Task: estimate the PBEsol result for ordered MgSn<sub>0.5</sub>Si<sub>0.5</sub>P<sub>2</sub>(100) [I-4, no. 82] (5.8 Å thick film).
Answer: electron affinity χ 4.20 eV

Task: estimate the optB88-vdW result for Rh<sub>5</sub>NiIn<sub>6</sub>(001) [P2/m, no. 10] (20.5 Å thick film).
Answer: electron work function 4.53 eV

Task: estimate the rMS-RPBEl result for Ti<sub>2</sub>Mo<sub>5</sub> [R-3m, no. 166].
Answer: density of electronic states g(E) within roughly 0.2 eV on either side of the Fermi level 0.781 states/eV per atom

Task: estimate the rSCAN result for the (010) surface of SnGeBi2Se5 [Cm] (8.7 Å film).
Answer: electron affinity χ 4.40 eV

Task: estimate the rVV10 result for lead at the silicon position (Pb<sub>Si</sub>) (4-fold site) in La<sub>2</sub>Au<sub>4</sub>GaSi<sub>3</sub> [P-4m2, no. 115] (substituted fraction x = 1/12).
Answer: density of electronic states g(E) within roughly 0.4 eV on either side of the Fermi level 0.377 states/eV per atom

Task: estimate the r²SCAN result for Y<sub>2</sub>NiZn(110) [P4/mmm, no. 123] (12.1 Å thick film).
Answer: surface energy γ 1.17 J m⁻²

Task: estimate the PET-OMat-S (machine-learned potential) result for a neutral vacant iridium site (Va<sub>Ir</sub>) (site 1 of 3) in La<sub>4</sub>Ir<sub>3</sub>Cu [Pmm2, no. 25] (32-site supercell, all Δμ = 0 relative to the elemental phases).
Answer: defect formation energy 0.91 eV

Q: What does MACE-MPA-0 (machine-learned potential) give for SrMnIrP<sub>2</sub>(100) [I-4m2, no. 119] (3.9 Å thick film)?
A: The surface energy γ is 1.07 J m⁻².